compound, space group, system, functional, result
MgRh2Al, Fm-3m, -, HSE06, density of states within about 0.2 eV of the Fermi level 0.215 states/eV per atom; mean Fermi velocity 11.10 10⁵ m/s
PdAu₃Zn₄, P4/mmm, -, r2SCAN, density of states within about 0.2 eV of the Fermi level 0.262 states/eV per atom
Mn₄TlAl, Cmmm, -, PBEsol, density of states within about 0.2 eV of the Fermi level 0.966 states/eV per atom; shear modulus (Hill average) 91.75 GPa; Young's modulus (Hill average) 236.7 GPa; Poisson's ratio (Hill average) 0.290; longitudinal speed of sound in a polycrystal 5.634 km/s; transverse speed of sound in a polycrystal 3.064 km/s
HfIrCu, Cmcm, +0.8% (010) biaxial strain, PBEsol, "density of states within about 0.2 eV of the Fermi level 0.585 states/eV per atom; energy relative to the unstrained cell 1.801 meV/atom; mean in-plane stress, positive in tension 2.252 GPa"
MoRu, Pmma, -, PBEsol, "density of states within about 0.2 eV of the Fermi level 1.208 states/eV per atom; mean Fermi velocity 3.779 10⁵ m/s; Drude plasma energy (mean over directions) 6.925 eV; resistivity times mean free path, ρλ (mean over directions) 5.219 10⁻¹⁶ Ω m²"
MgYAl₄, Immm, -, r2SCAN+rVV10, density of states within about 0.2 eV of the Fermi level 0.340 states/eV per atom
Mo₄Pt, R3̄m, -, HSE06, density of states within about 0.2 eV of the Fermi level 0.581 states/eV per atom
W₆ZnSi, Pm3̄, -, PBEsol, density of states within about 0.2 eV of the Fermi level 0.377 states/eV per atom; shear modulus (Hill average) 149.5 GPa; Young's modulus (Hill average) 381.7 GPa; elastic constant C11 559.0 GPa; elastic constant C12 147.5 GPa; elastic constant C44 120.5 GPa
AlBAsSb, Pmm2, -1% (001) biaxial strain, r2SCAN, "density of states within about 0.2 eV of the Fermi level 0.041 states/eV per atom; energy relative to the unstrained cell 2.030 meV/atom; mean in-plane stress, positive in tension -1.554 GPa"
Zr₂AlSiGe, Imm2, -, optPBE-vdW, density of states within about 0.2 eV of the Fermi level 0.436 states/eV per atom
NbPt₂Ag, P4/mmm, -, rev-vdW-DF2, density of states within about 0.2 eV of the Fermi level 0.739 states/eV per atom; mean Fermi velocity 3.647 10⁵ m/s
Sc₂Cd, Cmcm, -, LDA, density of states within about 0.2 eV of the Fermi level 1.275 states/eV per atom
CoCuAl2, Imm2, -, HSE06, density of states within about 0.2 eV of the Fermi level 0.219 states/eV per atom; mean Fermi velocity 7.362 10⁵ m/s
lanthanum nitride, P6₃/mmc, -, PBEsol, density of states within about 0.2 eV of the Fermi level 0.115 states/eV per atom; energy relative to the wurtzite structure 216.6 meV/atom
CuNb₂S₅O, P1, "[010] axis strained by +4.5%, remaining dimensions unchanged", r2SCAN, "density of states within about 0.2 eV of the Fermi level 0.279 states/eV per atom; energy relative to the unstrained cell 11.22 meV/atom; uniaxial stress, positive in tension 3.692 GPa"
Ir₂Cu, I4/mmm, -, LDA, density of states within about 0.2 eV of the Fermi level 0.971 states/eV per atom; mean Fermi velocity 3.930 10⁵ m/s
TiNbAu, P3̄m1, -, PBEsol, density of states within about 0.2 eV of the Fermi level 0.723 states/eV per atom; shear modulus (Hill average) 61.72 GPa; Young's modulus (Hill average) 165.6 GPa; elastic constant C11 274.4 GPa; elastic constant C12 151.0 GPa; elastic constant C13 110.2 GPa
W2MoNi, P4/mmm, -, AM05, density of states within about 0.2 eV of the Fermi level 0.825 states/eV per atom; mean Fermi velocity 5.184 10⁵ m/s
ordered Ta₀.₅Nb₀.₅Ni, P4/mmm, -, WC, density of states within about 0.2 eV of the Fermi level 0.969 states/eV per atom; mean Fermi velocity 3.913 10⁵ m/s
ZnGePAs, R3m, under an applied pressure of 4 GPa, PBEsol, density of states within about 0.2 eV of the Fermi level 0.074 states/eV per atom
LiNi₂Si, Fm3̄m, -, HSE06, density of states within about 0.2 eV of the Fermi level 0.414 states/eV per atom; mean Fermi velocity 7.183 10⁵ m/s
Ti4IrAg, P4/mmm, at 2 GPa, vdW-DF3-opt2, density of states within about 0.2 eV of the Fermi level 0.533 states/eV per atom
SrLaAg2Si2, P-3m1, -, vdW-DF-cx, density of states within about 0.2 eV of the Fermi level 0.702 states/eV per atom
CdCo₂P₂, I4/mmm, -, LDA, density of states within about 0.2 eV of the Fermi level 0.583 states/eV per atom
Ni3N, P-6m2, -, PBEsol, density of states within about 0.2 eV of the Fermi level 0.891 states/eV per atom; mean Fermi velocity 2.049 10⁵ m/s; spin polarisation near the Fermi level -42.95 %; shear modulus (Hill average) 85.82 GPa; Young's modulus (Hill average) 228.1 GPa; elastic constant C11 341.9 GPa
TiV₂MoN₄, P3m1, -, vdW-DF-cx, density of states within about 0.2 eV of the Fermi level 0.502 states/eV per atom
Eu₂CdBi₂, Cmc2₁, -, LDA+U, density of states within about 0.2 eV of the Fermi level 0.061 states/eV per atom; spin polarisation near the Fermi level 33.90 %; largest spin moment on one atom 6.765 μB
Ag₄Si, Cmmm, -, WC, density of states within about 0.2 eV of the Fermi level 0.341 states/eV per atom
LiMgPtSb, F-43m, -, LDA, density of states within about 0.2 eV of the Fermi level 0.112 states/eV per atom
La2Ni2Sn, Immm, -, PBEsol, "density of states within about 0.2 eV of the Fermi level 0.583 states/eV per atom; shear modulus (Hill average) 25.69 GPa; Young's modulus (Hill average) 69.79 GPa; Drude plasma energy (mean over directions) 2.878 eV; resistivity times mean free path, ρλ (mean over directions) 24.38 10⁻¹⁶ Ω m²; Poisson's ratio (Hill average) 0.358"
Co2NiAl, P4/mmm, -1% uniaxial strain along [110], mBEEF, "density of states within about 0.2 eV of the Fermi level 0.470 states/eV per atom; mean Fermi velocity 3.069 10⁵ m/s; spin polarisation near the Fermi level -54.04 %; largest spin moment on one atom 1.597 μB; energy relative to the unstrained cell 1.324 meV/atom; uniaxial stress, positive in tension -3.851 GPa"
Y2AgGe, Amm2, -, PBEsol, density of states within about 0.2 eV of the Fermi level 0.753 states/eV per atom; mean Fermi velocity 2.667 10⁵ m/s; shear modulus (Hill average) 40.98 GPa; Young's modulus (Hill average) 104.6 GPa; Poisson's ratio (Hill average) 0.276; longitudinal speed of sound in a polycrystal 4.556 km/s